1. MoTaSr2O6 [I4/m]: r²SCAN+U maximum local magnetic moment 1.66 Bohr magnetons, spontaneous magnetization 0.00 T, energy advantage of parallel spin alignment over the best alternative arrangement -47 meV per magnetic atom
2. MoMnCoN3 [Cm]: r2SCAN maximum local magnetic moment 3.37 Bohr magnetons, spontaneous magnetization 0.00 T, absolute DOS spin polarization at EF 0.00 %, energy advantage of parallel spin alignment over the best alternative arrangement -109 meV per magnetic atom